Simulation summary

We ran PBEsol on the neutral hydrogen interstitial (H(i)) in O'3-NaNiO2 (cell size N_atoms = 36) and found that its largest host-atom relaxation distance is 0.302 Å. We ran PBE on a neutral fluorine vacancy (VF) in CaCuF4 (space group I4/mcm) (cell size N_atoms = 24) and found that its largest host-atom relaxation distance is 0.366 Å. We ran PBE on a neutral native iron interstitial (Fe(i)) in AgFeGa4Se8 (space group C2) (cell size N_atoms = 28) and found that its largest host-atom relaxation distance is 0.203 Å. When a neutral N interstitial in fcc Ir (space group Fm-3m) (27-atom cell) is calculated with PBEsol, the largest host-atom relaxation distance is 0.205 Å.